When Cu4In3Sn intermetallic in Pmm2 is calculated with DFT (PBEsol), the mean density of states in a window of roughly ±0.2 eV centred on E_F is 0.334 states/eV per atom.
When the zirconium tantalum carbide ZrTa3C4 in R-3m is calculated with DFT (PBE), the mean density of states in a window of roughly ±0.2 eV centred on E_F is 0.281 states/eV per atom.
When NiW intermetallic in P4/mmm (+1.2% [100]/[001] shear strain) is calculated with DFT (PBEsol), the mean density of states in a window of roughly ±0.2 eV centred on E_F is 0.919 states/eV per atom, the total energy per atom referenced to zero strain is 0.991 meV per atom and the shear stress component is 2.034 GPa.
When Au4Pb2P3Sb in Cm (uniaxially strained by +2% along [100], zero transverse strain) is calculated with DFT (PBEsol), the mean density of states in a window of roughly ±0.2 eV centred on E_F is 0.352 states/eV per atom and the σ_uniaxial (tensile > 0) is 3.189 GPa.
When Ge3Sn in P-4m2 is calculated with DFT (PBE) (remark: doubtful), the mean density of states in a window of roughly ±0.2 eV centred on E_F is 0.065 states/eV per atom.
When hafnium monosilicide (HfSi) in Cmmm is calculated with DFT (LDA), the mean density of states in a window of roughly ±0.2 eV centred on E_F is 0.376 states/eV per atom and the average Fermi velocity is 5.478 10⁵ m/s.
We ran LAK on the potassium lanthanum ruthenium oxide KLaRu2O6 in I-42m (-1.5% (001) biaxial strain) and found that its mean density of states in a window of roughly ±0.2 eV centred on E_F is 0.265 states/eV per atom, its near-E_F spin polarization is -87.00 % and its maximum local spin moment is 1.432 μ_B.
We ran DFT (LDA) on AgCuMg2 intermetallic in P4/mmm and found that its mean density of states in a window of roughly ±0.2 eV centred on E_F is 0.296 states/eV per atom and its average Fermi velocity is 11.10 10⁵ m/s.
When Sn2GeSi in Pmm2 (+2% (001) biaxial strain) is calculated with DFT (PBE) (remark: doubtful), the mean density of states in a window of roughly ±0.2 eV centred on E_F is 0.061 states/eV per atom.
We ran rVV10 on CoNiGeSi in P2_1 and found that its mean density of states in a window of roughly ±0.2 eV centred on E_F is 0.475 states/eV per atom.
We ran RPBE on A15 vanadium-gallium in Pm-3n (+5.4% [001]/[110] shear strain) and found that its mean density of states in a window of roughly ±0.2 eV centred on E_F is 1.703 states/eV per atom and its maximum local spin moment is 0.000 μ_B.
When PtCuAl2 in P4/mmm is calculated with RPBE, the mean density of states in a window of roughly ±0.2 eV centred on E_F is 0.291 states/eV per atom and the average Fermi velocity is 7.911 10⁵ m/s.
We ran GFN1-xTB (tight binding) on germanium (Ge) in Ia-3 (at 8 GPa) and found that its mean density of states in a window of roughly ±0.2 eV centred on E_F is 0.176 states/eV per atom and its H − H_diamond is 48.53 meV per atom.
When the magnesium antimonide MgSb2 in P2_1/m is calculated with PBE+D3, the mean density of states in a window of roughly ±0.2 eV centred on E_F is 0.329 states/eV per atom.
When In2HfZrSi2 in P-3m1 is calculated with DFT (PBE), the mean density of states in a window of roughly ±0.2 eV centred on E_F is 0.744 states/eV per atom.
When Li3Cd in Fm-3m is calculated with vdW-DF2, the mean density of states in a window of roughly ±0.2 eV centred on E_F is 0.461 states/eV per atom, the average Fermi velocity is 7.644 10⁵ m/s, the G_H is 7.58 GPa, the E_VRH is 20.70 GPa, the elastic tensor component C11 is 26.40 GPa and the elastic tensor component C12 is 25.37 GPa.